Computed values

| Formula | Space group | Case | Method | Remark | Result |
|---|---|---|---|---|---|
| hydroxylated monoclinic HfO2(-111), with 2.3 terminal OH and 2.3 bridging OH per nm² | - | O atom (bonded to C, and to Hf of the surface) of intact adsorbed MeCHO, coverage 0.76 per nm² | r2SCAN ΔSCF on r2SCAN+rVV10 geometries | not checked against measurements; a bond of the surface opens | core-level O 1s binding-energy shift (relative to O bonded to C in gaseous MeCHO) -2.76 eV; initial-state part of the O 1s shift (relative to O bonded to C in gaseous MeCHO) -0.63 eV; final-state (screening) part of the O 1s shift (relative to O bonded to C in gaseous MeCHO) -2.13 eV |
| a-In–Ga–Zn–O with cation ratio In:Ga:Zn = 1:3:2 | - | O atom (neighbours Ga at 1.85 Å (which has 4 O), Ga at 1.85 Å (4 O), Zn at 1.89 Å (3 O); 2.84 Å from the defect) at an O vacancy (charge 0; the missing O was bonded to 2 Ga and 1 Zn; nearest metals Ga at 1.5 Å, Ga at 1.8 Å, Zn at 2.7 Å, Ga at 3.4 Å and Zn at 3.5 Å) | r2SCAN ΔSCF | not checked against measurements; a learned potential made the glass | O 1s binding energy relative to the average for oxygen in the defect-free film 0.77 eV |
| InGaZnO4 (amorphous) | - | O atom (neighbours In at 2.10 Å (which has 5 O), In at 2.13 Å (5 O), In at 2.18 Å (6 O); 2.51 Å from the defect) at interstitial H (charge -1; as H on metal; nearest metals Zn at 1.7 Å, Zn at 1.7 Å, Ga at 2.2 Å, In at 2.8 Å and In at 3.0 Å) | HSE06 ΔSCF on r2SCAN geometries | not checked against measurements; a learned potential made the glass; usually not the lowest form at this charge; without the cell's charged background, about 0.2 eV higher per unit of positive charge | O 1s binding energy relative to the average for oxygen in the defect-free film -1.24 eV |
| bilayer of a-HfO2 on top of a-SiO2 | - | O atom (bonded to 3 Hf at 2.02 to 2.40 Å; 3.8 Å from the defect's centre; 4.3 Å into the amorphous HfO2 from the interface) at a regular Hf atom (as a self-trapping site) (charge -1; spin moment 1 μB; 2.0 Å into the amorphous HfO2 from the interface) in a stack | HSE06 ΔSCF | atoms' shifts narrowly missed their lab check; one small model of the interface; the mean of any spin-split line; includes a wider rearrangement of the stack | O 1s CLS vs. mean BE inside defect-free a-HfO2 -0.74 eV |
| ordered Hf0.5Zr0.5O2 | Pc, monoclinic | Zn-for-Hf substitution (Zn_Hf), polar orthorhombic phase, Hf and Zr in alternate (001) planes, charge -2, atom: O with 1 Zn at 2.10 Å, 2 Zr at 2.13 to 2.22 Å and 1 Hf at 2.21 Å, 2.1 Å from the defect | PBEsol ΔSCF on r2SCAN geometries | such values missed their lab check | O 1s core-level shift relative to the same site in the perfect crystal -0.63 eV; O 1s XPS chemical shift vs. the mean of all oxygen sites in the defect-free crystal -0.41 eV |
| nitrided SiO2 on Si(110) | - | O atom (bonded to 2 Si at 1.62 to 1.66 Å with an angle of 135°; 0.2 Å into the amorphous SiO2 from the interface) in a stack | r2SCAN ΔSCF on HSE06 geometries | atoms' shifts narrowly missed their lab check; one small model of the interface | O 1s core-electron binding energy shift (ΔCEBE), with the a-SiO2 interior average set to zero -0.98 eV |
| a-InZnO (In:Zn = 5:1) | - | O atom (neighbours In at 2.06 Å (which has 6 O), In at 2.09 Å (5 O), In at 2.11 Å (6 O); 2.67 Å from the defect) at an O vacancy holding one H (charge -1; as H on metal; the missing O was bonded to 3 In; nearest metals In at 1.9 Å, In at 2.0 Å, In at 2.4 Å, In at 2.7 Å and Zn at 4.0 Å) | LAK ΔSCF on r2SCAN geometries | not checked against measurements; a learned potential made the glass; the structure isn't a minimum in HSE06; it may ionize in a larger cell; metals trap two of the electrons, and in HSE06 such forms are almost never as stable as charge +1; without the cell's charged background, about 0.2 eV higher per unit of positive charge | O 1s binding energy relative to the average for oxygen in the defect-free film -0.95 eV |
| α-Al2O3 | - | Mg-F pair (Mg_Al–F_O), charge 0, atom: O with 3 Al at 1.81 to 1.94 Å and 1 Mg at 1.93 Å, 1.9 Å from the defect | r2SCAN ΔSCF | such values missed their lab check | binding-energy shift of the O 1s photoemission peak from its position in the defect-free material -0.49 eV; initial-state O 1s binding-energy shift with respect to the pristine crystal -0.61 eV; final-state term of the O 1s CLS (referenced to the defect-free bulk) 0.12 eV |
| a-In–Ga–Zn–O with cation ratio In:Ga:Zn = 3:1:1 | - | O atom (neighbours Ga at 1.91 Å (which has 5 O), Zn at 1.98 Å (4 O), Zn at 2.06 Å (5 O), In at 2.08 Å (6 O); 3.38 Å from the defect) at an O vacancy (charge 0; the missing O was bonded to 2 In and 1 Zn; nearest metals In at 1.7 Å, Zn at 1.8 Å, In at 1.9 Å, In at 3.3 Å and Zn at 3.3 Å) | HSE06 ΔSCF on r2SCAN geometries | not checked against measurements; a learned potential made the glass; it may ionize in a larger cell; includes a lasting rearrangement of the glass | O 1s binding energy relative to the average for oxygen in the defect-free film 0.46 eV |
| a-InGaO (In:Ga = 3:1) | - | O atom (neighbours In at 2.07 Å (which has 4 O), In at 2.15 Å (6 O), In at 2.20 Å (6 O); 2.83 Å from the defect) at an O vacancy (charge 0; the missing O was bonded to 2 In and 1 Ga; nearest metals Ga at 1.6 Å, In at 2.0 Å, In at 2.2 Å, Ga at 3.0 Å and In at 3.5 Å) | r2SCAN ΔSCF | not checked against measurements; a learned potential made the glass | O 1s binding energy relative to the average for oxygen in the defect-free film -0.21 eV |
| Ga2O3 (amorphous) | - | O atom (neighbours Ga at 1.90 Å (which has 4 O), Ga at 1.93 Å (4 O), Ga at 1.99 Å (4 O); 2.31 Å from the defect) at an O vacancy holding one H (charge +1; as H on metal; the missing O was bonded to 3 Ga; nearest metals Ga at 1.7 Å, Ga at 2.0 Å, Ga at 2.0 Å, Ga at 2.9 Å and Ga at 3.1 Å) | r2SCAN ΔSCF | not checked against measurements; a learned potential made the glass; without the cell's charged background, about 0.2 eV higher per unit of positive charge | O 1s binding energy relative to the average for oxygen in the defect-free film 1.18 eV |
| a-In–Ga–Zn–O with cation ratio In:Ga:Zn = 1:2:1 | - | O atom (of those within 4 Å) whose 1s level changes most at an O vacancy holding one H (charge +1) | r2SCAN ΔSCF | not checked against measurements; a learned potential made the glass; without the cell's charged background, about 0.2 eV higher per unit of positive charge; some sites include a lasting rearrangement of the glass | average O 1s binding energy shift of 12 sites with respect to the O average in the defect-free film 0.20 eV; O 1s core-level shift (CLS) from the mean O 1s BE of the defect-free film, minimum across 12 sites -0.14 eV; highest of 12 site-resolved oxygen 1s binding-energy shifts, with the oxygen mean in the defect-free film taken as zero 0.91 eV |
| HfO2 on Si(110) with an interfacial SiO2 layer | - | O atom (bonded to 2 Si at 1.60 to 1.69 Å with an angle of 140°; 3.3 Å from the defect's centre; 0.7 Å into the amorphous SiO2 from the Si/SiO2 interface at the channel's upper face) at a Si dangling bond (backed by three Si, a centre of the Pb family) (charge -1; 0.4 Å into the Si from the Si/SiO2 interface at the channel's upper face) in a stack | PBEsol ΔSCF on HSE06 geometries | atoms' shifts narrowly missed their lab check; one small model of the interface | O 1s core-level shift (CLS) referenced to the mean binding energy within the a-SiO2 on the channel's upper side in the absence of the defect -0.80 eV; initial-state part of the O 1s shift (relative to the mean line inside the amorphous SiO2 on the channel's upper face without the defect) -0.19 eV; final-state (screening) part of the O 1s shift (relative to the mean line inside the amorphous SiO2 on the channel's upper face without the defect) -0.61 eV |
| TiN(001)/amorphous Al2O3/TiN(001) with an excess of 5.2 O atoms nm⁻² | - | O atom (bonded to 1 Ti at 1.79 Å and 2 Al at 1.93 to 1.97 Å; 3.0 Å from the defect's centre; 1.9 Å into the amorphous Al2O3 from the electrode's outer plane) at O on N's site (in the electrode's outer plane) in a stack | LAK ΔSCF on r2SCAN geometries | atoms' shifts narrowly missed their lab check; one small model of the interface; the stack has a lower, rebuilt form; the shift's zero is unsure by a few tenths of an eV | ΔBE(O 1s) vs. the defect-free a-Al2O3 average at 3–5.5 Å from the metal -0.72 eV |
| a-In–Ga–Zn–O with cation ratio In:Ga:Zn = 10:1:1 | - | O atom (neighbours Ga at 1.93 Å (which has 4 O), In at 2.02 Å (5 O), In at 2.09 Å (5 O); 2.4 Å from the defect) at an O vacancy holding two H (charge 0; as two H on metals; the missing O was bonded to 2 In, 1 Ga and 1 Zn; nearest metals Ga at 2.2 Å, Zn at 2.2 Å, In at 2.2 Å, In at 2.3 Å and In at 3.6 Å) | r2SCAN ΔSCF | not checked against measurements; a learned potential made the glass | O 1s binding energy relative to the average for oxygen in the defect-free film -0.03 eV |
| interface model of orthorhombic Hf0.5Zr0.5O2(100) on a-SiO2 | - | O atom (bonded to 1 H at 0.96 Å, 1 Si at 1.67 Å and 1 Zr at 2.32 Å; bonded to the added H; 0.9 Å into the amorphous SiO2 from the interface) at interstitial H (charge +1; 1.4 Å into the amorphous SiO2 from the interface) in a stack | PBEsol ΔSCF on HSE06 geometries | atoms' shifts narrowly missed their lab check; one small model of the interface; the alloy is an ordered stand-in | XPS binding-energy shift of O 1s from the same atom's defect-free value 3.17 eV; initial-state term of ΔEB(O 1s) relative to the same atom in the defect-free model 2.36 eV; contribution of final-state screening to the oxygen 1s XPS shift compared with the same atom without the defect 0.81 eV |
| bilayer of a-Al2O3 on top of a-In3GaZn2O8 | - | O atom (bonded to 1 H at 1.00 Å, 1 Ga at 1.87 Å and 1 Zn at 1.97 Å; bonded to the added H; 2.5 Å into the amorphous In3GaZn2O8 from the interface) at an O vacancy with added 2 H (charge +4; 0.3 Å into the amorphous In3GaZn2O8 from the interface) in a stack | r2SCAN ΔSCF on HSE06 geometries | atoms' shifts narrowly missed their lab check; one small model of the interface; includes a wider rearrangement of the stack; the passivant doesn't stay bonded at the defect; a lower structure may be missing | O 1s CLS vs. mean BE inside defect-free a-In3GaZn2O8 2.09 eV |
| a-In–Ga–Zn–O with cation ratio In:Ga:Zn = 2:1:1 | - | O atom (neighbours Ga at 1.98 Å (which has 5 O), Ga at 2.04 Å (5 O), Zn at 2.11 Å (4 O), In at 2.15 Å (5 O); 2.53 Å from the defect) at an O vacancy holding one H (charge +1; as H on metal; the missing O was bonded to 1 In, 1 Ga and 1 Zn; nearest metals Zn at 1.7 Å, In at 2.1 Å, Ga at 2.5 Å, Ga at 3.0 Å and Zn at 3.6 Å) | LAK ΔSCF on r2SCAN geometries | not checked against measurements; a learned potential made the glass; includes a lasting rearrangement of the glass; without the cell's charged background, about 0.2 eV higher per unit of positive charge | O 1s binding energy relative to the average for oxygen in the defect-free film 0.38 eV |
| OH-terminated amorphous SiO2 (4.1 OH nm⁻²) | - | O atom (in a molecule with no bond to the surface; bonded to C and Si; accepting an H bond from O; one of 2 alike) of intact adsorbed SiPh(OMe)3, surface coverage 0.69 nm⁻² | PBEsol ΔSCF on r2SCAN+rVV10 geometries | not checked against measurements; one small patch, and a learned potential made the glass; the surface is metastable, as it has a lower form | core-level O 1s binding-energy shift (relative to O bonded to C and Si in gaseous SiPh(OMe)3) 0.43 eV |
| Mo(110)-(2×1) with 0.5 ML of O in threefold hollow sites | - | O atom (in C2H5O; bonded to C, and to 3 Mo of the surface) of reacted SiMe3(OEt) (split into C3H9Si (on O) and C2H5O (on Mo)), surface coverage 0.89 nm⁻² | RPBE ΔSCF on r2SCAN+rVV10 geometries | not checked against measurements; other products may be lower | core-level O 1s binding-energy shift (relative to O bonded to C and Si in gaseous SiMe3(OEt), after adding the adsorbate-free surface's work function) -0.39 eV |
| a-In–Ga–Zn–O with cation ratio In:Ga:Zn = 1:3:6 | - | O atom (of a hydroxyl; neighbours Zn at 1.96 Å (which has 4 O), Zn at 1.96 Å (5 O); H at 0.974 Å; 0.97 Å from the defect) at interstitial H (charge -1; as a hydroxyl; nearest metals Zn at 2.4 Å, Zn at 2.4 Å, Zn at 2.6 Å, Zn at 2.7 Å and In at 2.7 Å) | HSE06 ΔSCF on r2SCAN geometries | a learned potential made the glass; it may ionize in a larger cell; metals trap two of the electrons, and in HSE06 such forms are almost never as stable as charge +1; without the cell's charged background, about 0.2 eV higher per unit of positive charge | O 1s binding energy relative to the average for oxygen in the defect-free film 0.73 eV |
| a-In–Ga–Zn–O with cation ratio In:Ga:Zn = 3:1:2 | - | O atom (neighbours Zn at 2.02 Å (which has 4 O), In at 2.15 Å (5 O), In at 2.17 Å (6 O), Zn at 2.23 Å (5 O); 3.23 Å from the defect) at an O vacancy holding one H (charge +1; as H on metal; the missing O was bonded to 2 In and 2 Zn; nearest metals Zn at 1.8 Å, In at 2.1 Å, In at 2.5 Å, Zn at 2.6 Å and In at 3.1 Å) | r2SCAN ΔSCF | not checked against measurements; a learned potential made the glass; without the cell's charged background, about 0.2 eV higher per unit of positive charge | O 1s binding energy relative to the average for oxygen in the defect-free film -0.13 eV |
| In2O3 (amorphous) | - | O atom (of a hydroxyl; neighbours In at 2.09 Å (which has 5 O), In at 2.40 Å (4 O), In at 2.49 Å (6 O); H at 0.982 Å; 0.98 Å from the defect) at interstitial H (charge -1; as a hydroxyl; nearest metals In at 2.7 Å, In at 2.8 Å, In at 2.9 Å, In at 3.0 Å and In at 3.1 Å) | LAK ΔSCF on r2SCAN geometries | a learned potential made the glass; it may ionize in a larger cell; metals trap two of the electrons, and in HSE06 such forms are almost never as stable as charge +1; without the cell's charged background, about 0.2 eV higher per unit of positive charge | O 1s binding energy relative to the average for oxygen in the defect-free film 1.01 eV |
| fluorine-passivated Si(100)-2×1 surface with a single F on every dimer atom | - | O atom (bonded to 2 Si of the surface) of reacted N2O (split into N2 (with no bond to the surface) and O (on Si)), surface coverage 0.85 nm⁻² | HSE06 ΔSCF on r2SCAN+rVV10 geometries | not checked against measurements; other products may be lower | O 1s binding energy shift relative to O bonded to N in gas-phase N2O -3.82 eV |
| bilayer of a-Al2O3 on top of a-InGaZn4O7 | - | O atom (bonded to 1 Si at 1.68 Å, 1 Ga at 1.90 Å and 1 Zn at 2.07 Å; bonded to the added Si; 3.7 Å into the amorphous InGaZn4O7 from the interface) at Si on Zn's site with added H (charge +3; 2.3 Å into the amorphous InGaZn4O7 from the interface) in a stack | r2SCAN ΔSCF on HSE06 geometries | atoms' shifts narrowly missed their lab check; one small model of the interface; includes a wider rearrangement of the stack | XPS binding-energy shift of O 1s from the same atom's defect-free value 2.18 eV |
| a-In–Ga–Zn–O with cation ratio In:Ga:Zn = 1:1:2 | - | O atom (neighbours Zn at 1.96 Å (which has 4 O), In at 2.05 Å (4 O), In at 2.14 Å (5 O); 2.45 Å from the defect) at an O vacancy (charge +2; the missing O was bonded to 2 In and 1 Ga; nearest metals In at 2.2 Å, Ga at 2.5 Å, In at 2.5 Å, Zn at 3.4 Å and In at 3.9 Å) | HSE06 ΔSCF on r2SCAN geometries | not checked against measurements; a learned potential made the glass; includes a lasting rearrangement of the glass; without the cell's charged background, about 0.2 eV higher per unit of positive charge | O 1s binding energy relative to the average for oxygen in the defect-free film -0.50 eV |
| 4H-SiC(0001), with one H on each top Si atom | - | O atom (in H3O4Ru; bonded to Ru) of reacted RuO4 (split into ORu (on C and Si) and 3 × OH (with H from the slab, on Si)), coverage 1.02 per nm² | HSE06 ΔSCF on r2SCAN+rVV10 geometries | not checked against measurements; other products may be lower | O 1s binding energy shift relative to O bonded to Ru in gas-phase RuO4 -5.45 eV |
| (2×2) phase of fcc-site O on Ir(111) at 1/4 ML coverage | - | O atom (bonded to H and C, and to Ir of the surface; donating an H bond to O) of intact adsorbed iPrOH, surface coverage 0.98 nm⁻² | PBEsol ΔSCF on r2SCAN+rVV10 geometries | not checked against measurements | core-level O 1s binding-energy shift (relative to O bonded to H and C in gaseous iPrOH, after adding the adsorbate-free surface's work function) -0.08 eV |
| bilayer of a-HfO2 on top of a-InGa3Zn2O8 | - | O atom (bonded to 1 Ga at 1.84 Å, 2 Zn at 2.00 to 2.05 Å and 1 In at 2.16 Å; 3.6 Å into the amorphous InGa3Zn2O8 from the interface) in a stack | r2SCAN ΔSCF on HSE06 geometries | atoms' shifts narrowly missed their lab check; one small model of the interface | O 1s core-electron binding energy shift (ΔCEBE), with the a-InGa3Zn2O8 interior average set to zero -0.36 eV |
| cubic Y2O3 | Ia-3, cubic | Zn-for-Y substitution (Zn_Y), charge -1, on the Y site with 6 O at 2.28 Å, atom: O with 3 Y at 2.22 to 2.29 Å and 1 Zn at 2.27 Å, 2.3 Å from the defect | PBEsol ΔSCF on r2SCAN geometries | such values missed their lab check | binding-energy shift of the O 1s photoemission peak from its position in the defect-free material -0.61 eV |
| adsorbate-free Cu(111) | - | O atom (bonded to H and C, and to Cu of the surface; donating an H bond to O) of intact adsorbed hexafluoroacetylacetone (enol), surface coverage 1.14 nm⁻² | r2SCAN ΔSCF on r2SCAN+rVV10 geometries | not checked against measurements | core-level O 1s binding-energy shift (relative to O bonded to H and C in gaseous Hhfac, after adding the adsorbate-free surface's work function) -3.26 eV; initial-state part of the O 1s shift (relative to O bonded to H and C in gaseous Hhfac, after adding the adsorbate-free surface's work function) -0.58 eV; final-state (screening) part of the O 1s shift (relative to O bonded to H and C in gaseous Hhfac, after adding the adsorbate-free surface's work function) -2.68 eV |
| SiO2/GaN(1-100) stack | - | O atom (bonded to 2 Si at 1.61 Å with an angle of 119°; 1.6 Å into the amorphous SiO2 from the interface) in a stack | HSE06 ΔSCF | atoms' shifts narrowly missed their lab check; one small model of the interface | O 1s core-electron binding energy shift (ΔCEBE), with the a-SiO2 interior average set to zero -0.08 eV |